DFT results

Compound	Symmetry	System	Method	Remark	Result
Pd$_{2}$Cu$_{7}$Sn$_{3}$	Imm2, no. 44	-	DFT (r2SCAN)	-	electronic density of states near the Fermi level (within about 0.4 eV) 0.297 states/eV per atom
Ga$_{6}$AlSb$_{7}$	R3, no. 146	neutral Al antisite on the Ga site (site 2 of 2), simulation box of 28 atoms	optB88-vdW	-	calculated maximum gap around the Fermi energy 0.233 eV; calculated energy gap between occupied and unoccupied states 0.233 eV
V$_{5}$Cr$_{4}$Ni (110) surface	P4/mmm, no. 123	film 8.2 angstroms in thickness	DFT (r2SCAN)	-	work function Φ 4.84 eV
InCrO3	Pnma	(100) surface, 8.0 Å film	HISS	not the ground state	E$_{vac}$ − E$_{VBM}$ 7.12 eV